First-principles data

DFT (PBEsol) predicts that zinc blende SiGe (F-43m) has a ΔH$_{f}$ of 0.03 eV atom⁻¹.
DFT (PBE) gives Ti$_{2}$Sn (P6$_{3}$/mmc) (under 10 GPa pressure) (remark: doubtful) a density of states within about 0.2 eV of the Fermi energy of 0.491 states/eV per atom.